trigonal Al2 As3 Ga4 N3 (P3m1), -1% biaxial strain in the (0001) plane by DFT (PBEsol) => average volume per atom 16.1 Å³ per atom
orthorhombic O4 Ru1 W1 (Cmmm), +2% biaxial strain in the (010) plane by DFT (r2SCAN) => average volume per atom 11.2 Å³ per atom